Calculated properties

- Nb4N5 (I4/m), Sn on the Nb site, 1 out of 16: DFT (r2SCAN) near-Fermi-level density of states (DOS, window half-width ≈ 0.4 eV) 0.202 states/eV per atom
- SrGa3Al4 (P4/mmm): hybrid DFT (HSE06) near-Fermi-level density of states (DOS, window half-width ≈ 0.4 eV) 0.224 states/eV per atom